DFT results

formula  symmetry  functional  result
C15H19NO4S  P21  r²SCAN+SOC  energy separation of the spin-split valence bands 0.00 meV; CB spin splitting 0.00 meV
HfSn(PO4)2  C2/m  r²SCAN+SOC  energy separation of the spin-split valence bands 0.00 meV; valence-band spin-splitting strength α_v 0.00 eV Å; CB spin splitting 0.00 meV; spin-splitting coefficient α for conduction electrons 0.00 eV Å
NaBa4Al2B8O18Cl3  P42nm  r²SCAN+SOC  energy separation of the spin-split valence bands 0.00 meV; CB spin splitting 0.00 meV
Ba5V2O4S8  Cmce  r²SCAN+SOC  energy separation of the spin-split valence bands 0.00 meV; valence-band spin-splitting strength α_v 0.00 eV Å; CB spin splitting 0.00 meV; spin-splitting coefficient α for conduction electrons 0.00 eV Å
RbHgI  P4/nmm  r²SCAN+SOC  energy separation of the spin-split valence bands 0.00 meV; valence-band spin-splitting strength α_v 0.00 eV Å; CB spin splitting 0.00 meV; spin-splitting coefficient α for conduction electrons 0.00 eV Å
C10H24GaN3  P-1  r²SCAN+SOC  energy separation of the spin-split valence bands 0.00 meV; valence-band spin-splitting strength α_v 0.00 eV Å; CB spin splitting 0.00 meV; spin-splitting coefficient α for conduction electrons 0.00 eV Å
C7H10O6  P21  r²SCAN+SOC  energy separation of the spin-split valence bands 0.00 meV; CB spin splitting 0.00 meV
Na2PbP2O7  P-1  r²SCAN+SOC  energy separation of the spin-split valence bands 0.00 meV; valence-band spin-splitting strength α_v 0.00 eV Å; CB spin splitting 0.00 meV; spin-splitting coefficient α for conduction electrons 0.00 eV Å